First-principles data

At the r2SCAN level, tetragonal Al2MgTe4 [I-4, no. 82] shows a net magnetization of 0.00 μ_B/atom.
According to r2SCAN, monoclinic U3O6F [C2/m, no. 12] has a computed minimum direct band gap of 0.37 eV.
At the PBE level, orthorhombic Au2LaNa [Cmcm, no. 63] shows a formation energy per atom of -0.57 eV atom⁻¹.
At the PBE level, hexagonal Ni4MnLa [P6/mmm, no. 191] shows a formation energy per atom of -0.23 eV atom⁻¹.